Computed values

Crystal, Space group, Functional, Result
beta-Sr₂GeN₂, -, DFT (r2SCAN), number of 4s electrons per germanium atom in filled states 1.3; centre of gravity of the occupied Ge 4s states with respect to the Fermi energy -8.35 eV; number of 4p electrons per germanium atom in filled states 2.0; centre of gravity of the occupied Ge 4p states with respect to the Fermi energy -3.34 eV; number of 2p electrons per nitrogen atom in filled states 4.5; centre of gravity of the occupied N 2p states with respect to the Fermi energy -2.52 eV
Sc₄Rh₇P₆, Im-3m, DFT (r2SCAN), Rh–P nearest-neighbor distance 2.45 Å; Sc–Rh nearest-neighbor distance 2.80 Å
Hf₃TiN₄, R-3m, DFT (r2SCAN), V_zz(Ti) 0.10 ×10²¹ V/m²; quadrupole asymmetry parameter for titanium 0.00; Ti quadrupolar coupling constant C_Q (absolute value) 0.585 MHz; max. NQR freq. (Ti) 0.125 MHz
layered Li₂Ti₃O₇, -, DFT (r2SCAN), "Pugh's ductility index (B/G) 1.77; longitudinal speed of sound 7.25 km s⁻¹; transverse elastic wave velocity v_t 4.11 km s⁻¹; v_m 4.57 km s⁻¹; Debye temperature 615 K; κ_L,min 1.8 W/mK"
VRhIrZn, Pmm2, DFT (r2SCAN), m(V) 0.88 μB
SrHfS₃, C2/m, DFT (r2SCAN), electron effective mass m* 0.78 m₀
Au2ZrSn, I4/mmm, DFT (r2SCAN), N(E_F) 0.41 per eV per atom
YBiSiO₅, Pbca, DFT (r2SCAN), density of states effective mass for electrons 1.9 m₀; effective density of states for electrons at T = 300 K 6.6e+19 cm⁻³; CB1–CB2 separation 0.00 eV; effective mass of holes 9.2 m₀; m_dh* 11 m₀; effective DOS N_v (T = 300 K) 9.7e+20 cm⁻³
YMnB₄, Pbam, DFT (r2SCAN), d ln μ/d ln V of the magnetic moment μ 2.49; bulk modulus 185 GPa
C₉H₁₅NO₈, P2₁, r2SCAN+rVV10, H–O nearest-neighbor distance 0.97 Å; H–N nearest-neighbor distance 1.02 Å; C–H nearest-neighbor distance 1.08 Å; C–O nearest-neighbor distance 1.23 Å
RaAl2O(BO3)2, R32, DFT (r2SCAN), B–O nearest-neighbor distance 1.37 Å; Al–O nearest-neighbor distance 1.68 Å; Ra–O nearest-neighbor distance 2.89 Å
C12H12Cl2N2Zn, P21/m, r2SCAN+SOC, spin-orbit-induced spin splitting in the valence band 0.00 meV; coefficient α of the SOC-induced valence-band spin splitting 0.00 eV Å; spin splitting Δ_CB 0.00 meV; coefficient α of the linear-in-k spin splitting in the conduction band 0.00 eV Å
Zr₄Ta₃, I4/mmm, DFT (r2SCAN), number of 4d electrons per zirconium atom in filled states 3.2; centre of gravity of the occupied Zr 4d states with respect to the Fermi energy -1.39 eV; number of 5d electrons per tantalum atom in filled states 4.0; centre of gravity of the occupied Ta 5d states with respect to the Fermi energy -1.58 eV
La₁₂AgAl₃, P4/mmm, DFT (r2SCAN), average volume per atom 31.0 Å3/atom
SrAl₂S₄, Fddd, DFT (r2SCAN), stiffness coefficient c11 109 GPa; stiffness coefficient c12 23.1 GPa; stiffness coefficient c13 25.4 GPa; stiffness coefficient c22 91.1 GPa; stiffness coefficient c23 24.4 GPa; stiffness coefficient c33 59.5 GPa
CuAu₅In₂, Pbam, DFT (r2SCAN), R(450 nm) 64 %; R(550 nm) 71 %; R(633 nm) 75 %; R(650 nm) 75 %
Ba₈Pd₃Au₂, Cmmm, DFT (r2SCAN), "resistivity × MFP, worst axis 37.6 ×10⁻¹⁶ Ω m²"
KLiPuBr₅, C2/c, r2SCAN+U, magnitude of the Pu spin magnetic moment with spin-orbit coupling 4.66 μB; total m_s (with SOC) 4.86 μB per formula unit
ZrRh₃Ga₂, P-3m1, DFT (r2SCAN), imaginary part of the dielectric constant due to interband transitions at 0.5 eV 35; imaginary part of the dielectric constant due to interband transitions at 0.75 eV 29; imaginary part of the dielectric constant due to interband transitions at 1 eV 18; imaginary part of the dielectric constant due to interband transitions at 1.25 eV 19; imaginary part of the dielectric constant due to interband transitions at 1.5 eV 21; imaginary part of the dielectric constant due to interband transitions at 2 eV 18
La₂AgAu₃Si₄, P-4m2, DFT (r2SCAN), imaginary part of the dielectric constant due to interband transitions at 3 eV 14; imaginary part of the dielectric constant due to interband transitions at 5 eV 6.7
InGaTeSe, P3m1, hybrid DFT (HSE06), "calculated smallest direct gap 0.56 eV; calculated band gap including spin-orbit coupling 0.43 eV; calculated direct gap E_g,dir with spin-orbit coupling included 0.47 eV"
SrPt₂GaGe, P4/nmm, DFT (r2SCAN), width of the hyperbolic frequency range 0.00 eV; interband ε_2 averaged over 800–2500 nm 38
Sr₂InGe, Amm2, DFT (r2SCAN), CIE L* 72; CIELAB red-green coordinate a* 1; color parameter b* -2; C*_ab 2
Ta₂Ru₃, I4/mmm, DFT (r2SCAN), bulk elastic modulus 253 GPa